According to PBE, ordered SnSe<sub>0.5</sub>Te<sub>0.5</sub> (R-3m, No. 166) has a volume of 30.3 Å³/atom.